DFT results

Q: What does r2SCAN meta-GGA give for Ag6MgF12 (space group R-3)?
A: The PDOS(EF) of silver 4d orbitals per eV per atom of Ag is 0.70 and the PDOS(EF) of fluorine 2p orbitals per eV per atom of F is 0.17.

Q: What does r2SCAN meta-GGA give for In7Ga (space group Fm-3m)?
A: The PDOS(EF) of indium 5s orbitals per eV per atom of In is 0.15, the PDOS(EF) of indium 5p orbitals per eV per atom of In is 0.31, the PDOS(EF) of gallium 4s orbitals per eV per atom of Ga is 0.13 and the PDOS(EF) of gallium 4p orbitals per eV per atom of Ga is 0.42.

Task: estimate the r2SCAN meta-GGA result for Ca4PtN (space group C2/c).
Answer: PDOS(EF) of calcium 3d orbitals per eV per atom of Ca 0.29, PDOS(EF) of platinum 5d orbitals per eV per atom of Pt 0.064 and PDOS(EF) of nitrogen 2p orbitals per eV per atom of N 0.17

Task: estimate the r2SCAN meta-GGA result for CaCd2In (space group Cmcm).
Answer: PDOS(EF) of calcium 3d orbitals per eV per atom of Ca 0.36, PDOS(EF) of cadmium 4d orbitals per eV per atom of Cd 0.008, PDOS(EF) of indium 5s orbitals per eV per atom of In 0.025 and PDOS(EF) of indium 5p orbitals per eV per atom of In 0.52

Task: estimate the r2SCAN meta-GGA result for TiPt5 (space group Cmmm).
Answer: PDOS(EF) of titanium 3d orbitals per eV per atom of Ti 0.48 and PDOS(EF) of platinum 5d orbitals per eV per atom of Pt 0.75

Task: estimate the r2SCAN meta-GGA result for RuIr5 (space group Cmmm).
Answer: PDOS(EF) of ruthenium 4d orbitals per eV per atom of Ru 0.90 and PDOS(EF) of iridium 5d orbitals per eV per atom of Ir 0.68

Task: estimate the r2SCAN meta-GGA result for Ba2PtAu3Sn4 (space group P-4m2).
Answer: PDOS(EF) of barium 5d orbitals per eV per atom of Ba 0.53, PDOS(EF) of platinum 5d orbitals per eV per atom of Pt 0.37, PDOS(EF) of gold 5d orbitals per eV per atom of Au 0.11, PDOS(EF) of tin 5s orbitals per eV per atom of Sn 0.080 and PDOS(EF) of tin 5p orbitals per eV per atom of Sn 0.52

Q: What does r2SCAN meta-GGA give for YPdCuGa2 (space group I-4m2)?
A: The PDOS(EF) of yttrium 4d orbitals per eV per atom of Y is 0.99, the PDOS(EF) of palladium 4d orbitals per eV per atom of Pd is 0.32, the PDOS(EF) of copper 3d orbitals per eV per atom of Cu is 0.17, the PDOS(EF) of gallium 4s orbitals per eV per atom of Ga is 0.051 and the PDOS(EF) of gallium 4p orbitals per eV per atom of Ga is 0.52.